Crystal & Space group & System & Functional & Remark & Result \\
\hline
AlN(0001) with its top Al layer fully capped by OH and H$_2$O in a 3:1 ratio & - & surface O atom (bonded to 2 H and Al; donating an H bond to Br, donating an H bond to O; level with the adsorbate-free surface's top heavy atom) beside reacted HBr (split into Br (with no bond to the surface) and H (on O)), 1.00 nm⁻² coverage & r2SCAN on r2SCAN+rVV10 geometries & the slab has an unscreened polarization field; the surface is metastable, as it has a lower form; other products may be lower & Bader charge of O (ground state) -1.48 e; Bader charge of O (with the core hole, counting its charge) -0.89 e \\
monoclinic hafnium dioxide & P2$_1$/c & C–Li defect pair ($\mathrm{C_{O}}$–$\mathrm{Li_{i}}$), charge state -1, at the O site coordinated by 4 Hf at 2.14–2.25 Å & r2SCAN & - & Bader charge of O (one atom 4.2 Å from the defect's centre) -1.30 e; Bader charge of O (one atom 5.2 Å from the defect's centre) -1.30 e \\
zinc monoxide (ZnO) & - & Al–Cu defect pair ($\mathrm{Al_{Zn}}$–$\mathrm{Cu_{Zn}}$), charge 0, atom: O with 1 Al at 1.80 Å and 3 Zn at 2.02 to 2.03 Å, 1.8 Å from the defect & r2SCAN & - & Bader charge of O (ground state) -1.43 e; change in the Bader charge of O (from the perfect crystal) -0.16 e \\
α-cristobalite SiO$_2$(101) with 4.9 Si-H groups per nm² & - & O atom (in HO2; bonded to O, and to Si of the surface) of reacted O3 (split into OH (with H from the slab, on Si) and HO2 (with H from the slab, on Si)), 0.61 nm⁻² coverage & r2SCAN on r2SCAN+rVV10 geometries & other products may be lower; less sure, as electrons probably drifted into a level that the hole pulls down & Bader charge of O (with the core hole, counting its charge) -0.41 e; adsorbate's gain of Bader electrons with the core hole (which overstates the charge transfer) 0.22 \\